We ran LDA on Sc2CS in R3m (remark: doubtful) and found that its mean nearest-neighbour distance is 2.177 Å, its unit cell dimension a is 3.658 Å and its average Sc-site bond length (first coordination sphere) is 2.157 Å.